Calculated properties

| compound | space group | method | remark | result |
|---|---|---|---|---|
| Cl6MoRb3 | R-3, no. 148 | r²SCAN+U | - | calculated smallest direct gap 3.86 eV |
| CdNa2O2 | Iba2, no. 45 | r²SCAN | - | atomic volume 14.9 A^3/atom |
| (PCl4)(ICl2) | P-421m | HSE06 | - | calculated band gap 3.26 eV |
| Bi2Te3 | P-3m1 | r²SCAN+rVV10 | - | magnetization M 0.00 μB per atom |
| GeCl2 | Fdd2 | DD-RSH-CAM with spin-orbit coupling | - | calculated band gap 4.92 eV |
| F7KMo2 | C2, no. 5 | r²SCAN+U | - | formation energy per atom -2.78 eV per atom |
| AsCr2O8Ti | Imm2, no. 44 | r²SCAN | - | magnetization M 0.00 μB per atom |
| CsCoO2 | I-42d | a study of an altermagnet's splitting in HSE06 (with r²SCAN's k-mesh correction) | from a coarse k-mesh | mean altermagnetic spin-splitting energy calculated with the HSE06 hybrid functional 0.019 eV |